Computed values

RbK2Cu3Sb2 in R-3m by LDA -> calculated minimum direct band gap 1.150 eV
In3P2As in I-4m2 by PBEsol -> Hill-averaged shear modulus GH 30.10 GPa, Hill-averaged Young's modulus 77.82 GPa, C11 109.7 GPa, C12 28.87 GPa, C13 49.44 GPa
Mg5Ag6Al in Immm by PBEsol -> lowest Γ-point phonon frequency excluding acoustic modes (imaginary reported as negative) 43.27 cm^-1
Zr6MnAu in Fmmm by r2SCAN -> calculated VBM–CBM gap 0.00 eV